HSE06 on r²SCAN geometries run on low-density a-InGaZnO4 model with ρ = 5.53 g·cm⁻³, In atom (neighbours O at 2.09, 2.13, 2.18, 2.18, 2.19 and 2.19 Å; nearest metal Zn at 2.96 Å; 4.18 Å from the defect) at interstitial H (charge 0; as H on metal; nearest metals Zn at 1.7 Å, Zn at 1.8 Å, Ga at 2.6 Å, Ga at 3.3 Å and Zn at 3.3 Å) (remark: a learned potential made the glass; this form is never the stable one in HSE06) finished: s-like net spin within the atom's PAW radius = -0.003 electrons, p-orbital spin population in the atom's PAW sphere = 0.002 electrons, d spin density integrated over the atom's PAW sphere = 0.005 electrons
r²SCAN+rVV10 run on a-SiO2 slab with 4.1 surface OH per nm², reaction phenol → OPh* + H* (by O-H scission, opening one of the surface's Si-O bonds), simulation cell cross-section 1.45 nm² (remark: this method missed its lab check on barriers; a lower path may exist; one patch of a glass that a learned potential made; the slab has a lower form) finished: ΔE‡ relative to the separated reactants = 0.47 eV